cubic O$_{3}$Sc$_{2}$, $\mathrm{F_{O}}$, charge state -1
functional: r²SCAN
remark: such values missed their lab check, which had only other elements
Sc 2p XPS binding energy shift from the pristine host (initial-state approximation, one atom 2.1 Å away from the defect center): 0.05 eV
Sc 2p XPS binding energy shift from the pristine host (initial-state approximation, one atom 2.2 Å away from the defect center): 0.10 eV
Sc 2p XPS binding energy shift from the pristine host (initial-state approximation, one atom 2.3 Å away from the defect center): 0.08 eV
Sc 2p XPS binding energy shift from the pristine host (initial-state approximation, one atom 2.6 Å away from the defect center): -1.16 eV
Sc 2p XPS binding energy shift from the pristine host (initial-state approximation, one atom 3.9 Å away from the defect center): -0.36 eV
Sc 2p XPS binding energy shift from the pristine host (initial-state approximation, one atom 4.5 Å away from the defect center): -0.39 eV